Within DFT (r2SCAN), a BaSiTeO$_{6}$(11$\bar{2}$2) slab (P312) is found to have a surface energy of 0.9 J/m².
Sc3GaO6 (R-3) was studied in G0W0 with the Bethe-Salpeter equation (from r²SCAN), where its calculated optical gap by G0W0 and the Bethe-Salpeter equation equals 6.28 eV, its energy of the lowest direct exciton by G0W0 and the Bethe-Salpeter equation equals 6.36 eV and its calculated binding energy of the exciton that the optical gap counts equals 0.86 eV.